With r2SCAN meta-GGA, we obtain for orthorhombic Mn$_3$CrGa$_2$ [#38] a volume of 12 Å³/atom. Calculations on tetragonal HfWO$_4$ [#109] with PET-OMat-S (machine-learned potential) (remark: without LO-TO splitting) yield a top optical phonon of 753 cm-1. With PET-MAD-S 1.6 (machine-learned potential), we obtain for Bi substituting for Ta in rhombohedral Zr$_3$TaS$_8$ [#166] (1 out of 4) (remark: doubtful: it includes the strain energy of another functional's geometry) a substitution energy of 2.2 eV. With DFT-LDA, we obtain for triclinic Mg$_4$ZnSTeSe$_3$ [#1] (remark: doubtful: it includes the strain energy of another functional's geometry) an energy of mixing from Mg4ZnSSe4 and Mg4ZnSTe4 in the P1 structure of 12.42 meV/atom.